DFT results

MnCu<sub>2</sub>F<sub>6</sub> (C2/m) by PBEsol -> average nearest-neighbor distance at the 6-coordinate Cu site 2.089 Å
Cr<sub>2</sub>Cu<sub>2</sub>O<sub>7</sub> (C2/m) by r2SCAN -> average nearest-neighbor distance at the 6-coordinate Cu site 2.207 Å
CuV2Se4 (C2/m) by r2SCAN -> average nearest-neighbor distance at the 6-coordinate Cu site 2.580 Å
HgCu<sub>2</sub>O<sub>3</sub> (C2/m) by r2SCAN -> average nearest-neighbor distance at the 6-coordinate Cu site 2.176 Å
BiCu<sub>2</sub>LaS<sub>4</sub> (P2/m) by r2SCAN -> average nearest-neighbor distance at the 6-coordinate Cu site 2.700 Å